DFT results

r2SCAN+rVV10 predicts that the reaction AsH3(g) → AsH2* + H* (dissociative adsorption) at the two atoms of one dimer (bare Si and bare Si) on clean Si(001)-2×1, strained by +3.0% in its plane (2.51 nm² cell) has a zero-point correction to the activation barrier (from the adsorbed state) of -0.09 eV, a zero-point correction to the transition-state energy (relative to the separated reactants) of -0.01 eV, a zero-point correction to the adsorption energy before reaction of 0.08 eV and a zero-point correction to the reaction energy (from the separated reactants to the product) of 0.07 eV.
r2SCAN+rVV10 predicts that the reaction O-AlMe2* + O → O-AlMe(CH2)* + OH (hydrogen abstraction by a radical; following O-H* + AlMe3 → O-AlMe2* + CH4; the grafted Al is bonded to one O and one OH of the surface) on SiO₂(101) surface (α-cristobalite) bearing 4.9 OH/nm² as single silanols (1.63 nm² simulation cell) has a zero-point correction to the activation barrier (from the adsorbed state) of -0.05 eV, a zero-point correction to the transition-state energy (relative to the separated reactants) of -0.03 eV, a zero-point correction to the adsorption energy before reaction of 0.02 eV and a zero-point correction to the reaction energy (from the separated reactants to the separated products) of -0.13 eV.